amorphous InGaZnO4 with 6.9 OH/nm², band of the Si-N stretch of NH bonded to C and Si (mixed with the rock of SiH2 bonded to N and O; one mode per cell) at the reacting site before the step O-SiH2(NHtBu)* + H2O → O-SiH2(OH)* + tBuNH2 (earlier: SiH2(NHtBu)2 binds at O-H and loses NHtBu as tBuNH2), 1.2 nm² surface cell | GGA-PBEsol (remark: such values missed their lab check in r2SCAN+rVV10; one small patch, and a learned potential made the glass) | vibrational frequency in the harmonic approximation: 590 cm-1
uncovered (-111) face of HfO2 in the monoclinic phase, recoil ejection of Hf from the surface, kick 25° from the outward normal at a random open azimuth to the Hf atom with 6 Hf-O bonds to the surface, 0.91 Å below the highest atom, 1.31 nm² cell at 0 K | RPBE on r2SCAN geometries (remark: not checked against measurements) | unrelaxed removal energy of neutral Hf (all atoms fixed): 22.29 eV
cubic Y2O3 in Ia-3, no. 206, complex of aluminum on the yttrium site and calcium on the yttrium site, defect charge -1, C1 point symmetry | HSE06 at r2SCAN's lattice | average distance between the defect Al atom and 4 neighboring O atoms: 1.861 Å
Ni_i in amorphous La2Hf2O7, EF = Eg/2 above the VBM | r²SCAN (remark: not checked against measurements; a learned potential made the glass) | energetically favoured charge state: 1 e
beta-Si3N4, technetium on the silicon site, charge 0, spin 1/2, about Cs symmetry, nucleus: Si with 4 N at 1.70 to 1.74 Å, 3.01 Å from the atom with the most spin, mean of 2 alike | PBEsol on HSE06 geometries (remark: the isotropic part lacks core polarization) | isotropic HFCC of ²⁹Si: 2.76 MHz | ²⁹Si anisotropic HFCC A_aniso (A∥ = A_iso + 2A_aniso): -0.73 MHz
a bilayer of SnSSe (S-Sn-Se from the bottom) on ZrS2 midway between AbC AcB and AbC BaC stacking, sites lettered from the bottom, anions in capitals, strained to a common lattice | optB86b-vdW (remark: not checked against measurements; sensitive to the choice of valence shells) | energy measured from that of the AbC AcB stacking sequence: 19.53 meV per unit cell | van der Waals gap (distance between facing atomic planes): 3.068 Å
gaseous GeH3, name: germyl radical | G0W0@ωB97X-D3(BJ)//ωB97X-D3(BJ) (remark: not checked against measurements) | binding energy of occupied level 1, counted from the highest, with levels of like energy grouped: 8.8 eV | binding energy of occupied level 2, counted from the highest, with levels of like energy grouped: 12.4 eV | binding energy of occupied level 3, counted from the highest, with levels of like energy grouped: 12.8 eV | binding energy of occupied level 4, counted from the highest, with levels of like energy grouped: 18.0 eV | binding energy of occupied level 5, counted from the highest, with levels of like energy grouped: 18.7 eV
non-crystalline In–Ga–Zn oxide with [In]:[Ga]:[Zn] = 5:1:3, O atom (of a hydroxyl; neighbours In at 2.12 Å (which has 5 O), In at 2.25 Å (6 O), In at 2.44 Å (6 O); H at 1.042 Å; 1.04 Å from the defect) at interstitial H (charge +1; as a hydroxyl; nearest metals In at 2.6 Å, In at 2.6 Å, In at 2.7 Å, In at 2.7 Å and In at 2.8 Å) | HSE06 ΔSCF on r2SCAN geometries (remark: a learned potential made the glass; without the cell's charged background, about 0.2 eV higher per unit of positive charge) | ΔEB(O 1s) with respect to the pristine-film O average: 1.00 eV
gaseous SnCl2(NH2), name: amidodichlorotin | G0W0@ωB97X-D3(BJ)//ωB97X-D3(BJ) (remark: not checked against measurements) | binding energy of occupied level 13, counted from the highest, with levels of like energy grouped: 16.8 eV | binding energy of occupied level 14, counted from the highest, with levels of like energy grouped: 17.0 eV | binding energy of occupied level 15, counted from the highest, with levels of like energy grouped: 24.5 eV | binding energy of occupied level 16, counted from the highest, with levels of like energy grouped: 24.9 eV | binding energy of occupied level 17, counted from the highest, with levels of like energy grouped: 26.9 eV
zircon-type HfSiO4, titanium on the hafnium site, charge -2, spin 1, about Cs symmetry, nucleus: O with 1 Si at 1.60 Å, 1 Hf at 2.15 Å and 1 Ti at 2.19 Å, 2.19 Å from the atom with the most spin, mean of 2 alike | HSE | integrated p spin density inside the atomic PAW sphere: -0.001 electrons
gaseous Ni(SiCl3)Cl | PW6B95-D3(BJ)//ωB97X-D3(BJ) | ET − ES: 19.5 kJ/mol
orthorhombic ZnMgO2 in Pmc21, no. 26, silver on the magnesium site, atomically ordered alloy, growth limit most favourable to defect formation, silver and magnesium chemical potentials of 0 and -4.85 eV, respectively, measured from the elements | r2SCAN with HSE06 band edges (remark: the host itself is unstable; the chemical potentials are unsure; not checked against measurements) | formation energy at the VBM for charge state +1: 0.81 eV | formation energy at the VBM for charge state 0: 1.89 eV | formation energy at the VBM for charge state -1: 3.87 eV | defect formation energy E^f for a mid-gap Fermi level: 1.89 eV